Simulation summary

Q: What does DFT-r2SCAN give for a ZrTiGe<sub>2</sub>Si<sub>2</sub>(110) slab in No. 22 (11.0 Å thick film)?
A: The surface energy σ is 1.8 J m⁻².

Task: estimate the DFT (LDA) result for a zinc blende InSb(110) slab (18.2 Å thick film).
Answer: electron affinity 4.3 eV
Measurements on it find an electron affinity of 4.59 eV (single crystal, (110) face, photoelectric threshold minus gap).

Task: estimate the PET-OMat-S+D3(BJ) (machine-learned potential) result for neutral Cu<sub>i</sub> in CaZnF<sub>4</sub> in No. 15 (24-atom simulation cell, with respect to the elemental phases).
Answer: defect formation energy 4.3 eV

Task: estimate the SevenNet-l3i5 (machine-learned potential) result for Cd<sub>Al</sub> in B2 RuAl (1 in every 16 substituted).
Answer: ΔE<sub>sub</sub> 3.1 eV